First-principles data

A Si atom (bonded to 1 O at 1.65 Å and 3 Si at 2.35 to 2.39 Å; 1.0 Å into the Si from the interface) in a stack of Si(110)–SiO2 interface was studied in HSE06 ΔSCF (remark: atoms' shifts narrowly missed their lab check; one small model of the interface; the frozen core made Si's shifts 12% too large in test molecules), where its Si 2p binding energy shift relative to the average inside the Si layer equals 0.83 eV.